DFT results

PW91 gives Ti4Ta2NbVSi8 (Cmmm) (remark: doubtful: it includes the strain energy of another functional's geometry) an alloy formation enthalpy from the Pmm2 parent compounds Ti₂TaVSi₄ and Ti₂TaNbSi₄ of 2.111 meV per atom.